{"compound": "the reaction PF2* → PF* + F* on Al-terminated NiAl(100)", "method": "RPBE//rev-vdW-DF2", "remark": "not checked against measurements; an adsorbate has partly split", "surface reaction energy ΔE, each adsorbate in its own cell [eV]": -1.29}
{"compound": "Si0.5Ge0.5(100)-(2×1):H with one H per dimer atom", "system": "W atom (in F5W; bonded to 5 F, and to Si of the surface) of the adsorbed product of the step Si-H* + WF6 → Si-WF5* + HF, θ = 0.82 nm⁻²", "method": "r²SCAN+rVV10", "remark": "one random arrangement of the alloy; the product may have lower forms", "length of the shortest tungsten–fluorine bond [Å]": 1.85, "largest bonded W–F distance [Å]": 1.89, "W–Si(surf) bond length [Å]": 2.55, "height h above the top non-H atom of the adsorbate-free slab [Å]": 2.1}
{"compound": "HCOO(ads) on PF3-precovered Ir(111) with a PF3 areal density of 2.9 × 10^14 cm⁻²", "system": "1.03 nm² of surface per periodic cell", "method": "r²SCAN+rVV10//rev-vdW-DF2", "remark": "the same calculation in rev-vdW-DF2 missed its lab check on clean surfaces", "formation energy relative to H2O(g), CH4(g) and H2(g) [eV]": 1.15, "ΔΔE_ads vs. clean surface (positive = weaker binding) [eV]": 0.02}
{"compound": "V_As near the HfO2/GaAs(001) interface (Ga-terminated GaAs)", "system": "1.8 Å into the GaAs from interface 1, the upper cation-terminated (001) face of GaAs against HfO2, at a site bonded to 4 Ga, Fermi level at the VBM of GaAs, against grey As", "method": "DFT-r2SCAN", "remark": "one site in one model; the defect moves or rebonds away from this site; not checked against measurements", "ΔH_f (q = -4) [eV]": 7.24}